CaHgO2 (space group R-3m, No. 166) / PBE / density 6.32 g/cm³ / cohesive energy 3.85 eV/atom